Calculated properties

| Formula | System | Theory | Remark | Binding energy Eb referenced to an isolated H atom, positive for a bound state, with the defect charge unchanged at 0 [eV] | Eb(H) at EF = EC of a-InGaZnO4 (vs. free H atom, Eb > 0 means bound) [eV] |
|---|---|---|---|---|---|
| N on O's site with added H near the interface of amorphous Al2O3 on amorphous InGaZnO4 | 2.5 Å into the amorphous InGaZnO4 from interface 1 | HISS | one site in one model; not checked against measurements | 4.72 | 3.50 |